Mn2SiTeF6 (space group Fdd2); r2SCAN+U; largest atomic magnetic moment 4.20 μ_B; μ_0M_s 0.00 T; energy of the lowest non-ferromagnetic order relative to the ferromagnetic state -13 meV per magnetic atom
ZnFe2Mo2O10 (space group P3m1); r2SCAN+U; largest atomic magnetic moment 3.77 μ_B; μ_0M_s 0.00 T; energy of the lowest non-ferromagnetic order relative to the ferromagnetic state -250 meV per magnetic atom
Fe32AsSe8S23 (space group Cm); r²SCAN; largest atomic magnetic moment 3.06 μ_B; μ_0M_s 0.00 T; magnitude of the spin polarization at the Fermi level 3 %
Al2Mo4O9 (space group P-3c1); r2SCAN+U; largest atomic magnetic moment 1.71 μ_B; μ_0M_s 0.00 T; energy of the lowest non-ferromagnetic order relative to the ferromagnetic state -359 meV per magnetic atom
Li3Fe2O5 (space group Cm); r2SCAN+U; largest atomic magnetic moment 3.86 μ_B; μ_0M_s 0.00 T; energy of the lowest non-ferromagnetic order relative to the ferromagnetic state -107 meV per magnetic atom
Y8Si (space group P-1); r²SCAN (remark: the magnetic order is undecided); largest atomic magnetic moment 0.41 μ_B; μ_0M_s 0.13 T; magnitude of the spin polarization at the Fermi level 6 %; energy of the lowest non-ferromagnetic order relative to the ferromagnetic state 2 meV per magnetic atom
CrTiF8 (space group P-1); r2SCAN+U+rVV10 (remark: the magnetic order is undecided); largest atomic magnetic moment 1.56 μ_B; μ_0M_s 0.19 T; energy of the lowest non-ferromagnetic order relative to the ferromagnetic state 0.0 meV per magnetic atom
BePtSe3 (space group P3m1); r2SCAN+rVV10; largest atomic magnetic moment 0.16 μ_B; μ_0M_s 0.00 T; magnitude of the spin polarization at the Fermi level 29 %; energy of the lowest non-ferromagnetic order relative to the ferromagnetic state 6 meV per magnetic atom